c-BN, C_N–V_N pair, charge +1, spin 1/2, about Cs symmetry, nucleus: B with 4 N at 1.55 to 1.60 Å, 2.41 Å from the atom with the most spin, mean of 2 alike by HSE (remark: in a test radical the isotropic part was over 25% off the all-electron value) → isotropic ¹¹B hyperfine coupling constant 5.42 MHz, A_dip(¹¹B) (A∥ = A_iso + 2A_dip) 0.84 MHz